| Formula | Space group | Functional | Result |
|---|---|---|---|
| BaNiGe3 | Cmcm | r2SCAN | mean Bader charge (Ba) 1.23 e; mean Bader charge (Ni) -0.39 e; mean Bader charge (Ge) -0.28 e |
| CsFePO4 | P21 | r²SCAN+U | mean Bader basin volume (Cs) 35.5 Å³; mean Bader basin volume (Fe) 12.3 Å³; mean Bader basin volume (P) 2.8 Å³; mean Bader basin volume (O) 16.7 Å³ |
| CuMnIrO6 | C2/c | r²SCAN+U | nearest neighbours (Mn–O) 1.88 Å; nearest neighbours (Ir–O) 1.91 Å; nearest neighbours (Cu–O) 2.00 Å |
| Sr3La3Ge4 | Amm2 | r2SCAN | electrons per atom (filled shells, La 5d) 2.2; band centre from the Fermi level (filled shells, La 5d) -1.33 eV; electrons per atom (filled shells, La 4f) 0.1; band centre from the Fermi level (filled shells, La 4f) -0.94 eV; electrons per atom (filled shells, Ge 4s) 1.5; band centre from the Fermi level (filled shells, Ge 4s) -7.76 eV |
| FrF2 | I4/mmm | r2SCAN | magnetic moment 0.00 μB/atom |
| CsMnP4O12 | P21 | r²SCAN+U | effective density of valence states at 300 K 3.6e+20 per cm³; distance to the next valence band of its spin 0.00 eV; distance to the valence top of the other spin 0.63 eV |
| Ba3NpF10 | Cmcm | r²SCAN+U | mean Bader charge (Ba) 1.74 e; mean Bader charge (Np) 2.83 e; mean Bader charge (F) -0.81 e |
| V2WCr | P4/mmm | r2SCAN | field gradient Vzz (V) -0.04 ×10²¹ V/m²; field gradient's asymmetry (V) 0.00; quadrupole coupling size (V) 0.052 MHz; highest NQR line (V) 0.011 MHz; field gradient Vzz (W) 2.35 ×10²¹ V/m²; field gradient's asymmetry (W) 0.00 |
| La2CuBi4 | P-4m2 | r²SCAN+rVV10 | unscreened plasma energy of free electrons 4.87 eV; least unscreened plasma energy over polarisations 1.84 eV; lowest plasmon 12.84 eV; sunlight absorbed by an opaque piece 44 %; daylight through a 10 nm film 35 %; width of hyperbolic range 0.21 eV |
| BaZnSn2F8 | P-1 | r²SCAN+rVV10 | elastic constant (C44) 15.0 GPa; elastic constant (C55) 9.6 GPa; elastic constant (C66) 19.4 GPa; elastic constant (C14) 1.2 GPa; elastic constant (C15) -11.9 GPa; elastic constant (C16) 1.3 GPa |
| Cs6Dy21S34Cl | C2/m | r²SCAN+rVV10 | electron density of states mass 1.5 m_e; effective density of conduction states at 300 K 4.7e+19 per cm³; distance to the next conduction band 0.04 eV; hole mass 2.8 m_e; hole density of states mass 3.8 m_e; effective density of valence states at 300 K 1.8e+20 per cm³ |
| Mg2Cu3Ga2 | C2/m | r2SCAN | formation energy -0.14 eV/atom |